Simulation summary

rhombohedral Bi₂Te₃ [R3̄m], Bi-site W (W_Bi) by r²SCAN+rVV10 → tungsten Bader net charge at a total defect charge of +3 1.04 e, tungsten Bader net charge at a total defect charge of +2 1.02 e, tungsten Bader net charge at a total defect charge of +1 0.97 e, tungsten Bader net charge at a total defect charge of 0 0.90 e
hafnon (HfSiO₄), Si-site W (W_Si) by r2SCAN meta-GGA → tungsten Bader net charge at a total defect charge of +2 3.00 e, tungsten Bader net charge at a total defect charge of +1 2.64 e, tungsten Bader net charge at a total defect charge of 0 2.29 e, tungsten Bader net charge at a total defect charge of -1 1.88 e, tungsten Bader net charge at a total defect charge of -3 1.55 e, tungsten Bader net charge at a total defect charge of -4 1.26 e